Calculated properties

PuI2F (R3m, #160) | r2SCAN+rVV10 | nearest neighbours (Pu–F): 2.42 Å | nearest neighbours (I–F): 3.25 Å | nearest neighbours (Pu–I): 3.26 Å
C14H13N3O7Zn (P-1, #2) | r2SCAN+rVV10 | nearest neighbours (N–Zn): 2.04 Å
Cu5Sn (F-43m, #216) | r2SCAN | nearest neighbours (Cu–Cu): 2.41 Å | nearest neighbours (Cu–Sn): 2.84 Å
RbUO2(AsO4) (C2/c, #15) | r2SCAN | nearest neighbours (As–O): 1.68 Å | nearest neighbours (U–O): 1.80 Å | nearest neighbours (Rb–O): 2.90 Å
ordered InSe0.5S0.5 (R3m, #160) | r2SCAN+rVV10 | nearest neighbours (In–S): 2.62 Å | nearest neighbours (In–Se): 2.80 Å
Fr2CuAsS4 (P-1, #2) | r2SCAN+rVV10 | nearest neighbours (As–S): 2.16 Å | nearest neighbours (Cu–S): 2.23 Å | nearest neighbours (Fr–S): 3.48 Å
C4H6N6O5 (P21) | r2SCAN+rVV10 | nearest neighbours (H–N): 1.03 Å | nearest neighbours (C–H): 1.08 Å | nearest neighbours (C–O): 1.22 Å | nearest neighbours (O–N): 1.22 Å | nearest neighbours (C–N): 1.30 Å | nearest neighbours (N–N): 1.34 Å
Ti2Pt2AlSb (I-42d, #122) | r2SCAN | nearest neighbours (Ti–Pt): 2.55 Å | nearest neighbours (Pt–Al): 2.59 Å | nearest neighbours (Pt–Sb): 2.69 Å
SrAt3 (P21/m, #11) | r2SCAN+rVV10 | nearest neighbours (At–At): 3.33 Å | nearest neighbours (Sr–At): 3.40 Å
V2RuGa (Immm) | r2SCAN | nearest neighbours (V–Ru): 2.56 Å | nearest neighbours (Ru–Ga): 2.57 Å
Ba2Ga3Sn (Pmm2, #25) | r2SCAN | nearest neighbours (Ga–Ga): 2.50 Å | nearest neighbours (Ga–Sn): 2.68 Å | nearest neighbours (Ba–Ga): 3.57 Å
TlBa2Ca3Cu4O11 (Pmm2, #25) | r2SCAN | nearest neighbours (Cu–O): 1.91 Å | nearest neighbours (Tl–O): 2.11 Å | nearest neighbours (Ca–O): 2.38 Å | nearest neighbours (Ba–O): 2.67 Å
YPd2Ga5 (Immm, #71) | r2SCAN | nearest neighbours (Pd–Ga): 2.46 Å | nearest neighbours (Y–Pd): 3.16 Å
SrHg2Cl6 (C2/m, #12) | r2SCAN+rVV10 | nearest neighbours (Hg–Cl): 2.39 Å | nearest neighbours (Sr–Cl): 2.90 Å
C24H38Br2NiO2P2 (P-1, #2) | r2SCAN+rVV10 | nearest neighbours (H–C): 1.08 Å | nearest neighbours (C–O): 1.38 Å | nearest neighbours (P–O): 1.64 Å | nearest neighbours (Ni–P): 2.21 Å | nearest neighbours (Ni–Br): 2.30 Å
Sc4Pd2In5 (P2/m, #10) | r2SCAN | nearest neighbours (Sc–Pd): 2.72 Å | nearest neighbours (Pd–In): 2.83 Å | nearest neighbours (In–In): 3.00 Å
Rb2Sr2TeO6 (C2/m, #12) | r2SCAN | nearest neighbours (Te–O): 1.96 Å | nearest neighbours (Sr–O): 2.49 Å | nearest neighbours (Rb–O): 2.84 Å
La5Cu (P4/mmm, #123) | r2SCAN | nearest neighbours (La–Cu): 3.16 Å | nearest neighbours (La–La): 3.42 Å
Yb2Mn2O7 pyrochlore | r2SCAN+U | nearest neighbours (Mn–O): 1.91 Å | nearest neighbours (Yb–O): 2.13 Å
Sc2ZrRu5B2 (P4/mbm, #127) | r2SCAN | nearest neighbours (Ru–B): 2.20 Å | nearest neighbours (Zr–Ru): 2.69 Å | nearest neighbours (Sc–B): 2.75 Å
C3H6Cl4N3O2P3 (Cmc21, #36) | r2SCAN+rVV10 | nearest neighbours (C–H): 1.09 Å | nearest neighbours (C–O): 1.47 Å | nearest neighbours (P–N): 1.57 Å | nearest neighbours (P–O): 1.58 Å | nearest neighbours (P–Cl): 2.01 Å
Sr2UO4 (Pbam, #55) | r2SCAN+U | nearest neighbours (U–O): 2.18 Å | nearest neighbours (Sr–O): 2.48 Å
Cu9Zn2Ga (P4/mmm, #123) | r2SCAN | nearest neighbours (Cu–Cu): 2.56 Å | nearest neighbours (Cu–Zn): 2.56 Å | nearest neighbours (Cu–Ga): 2.57 Å
C15 CaPd2 (Fd-3m, #227) | r2SCAN | nearest neighbours (Pd–Pd): 2.71 Å | nearest neighbours (Ca–Pd): 3.18 Å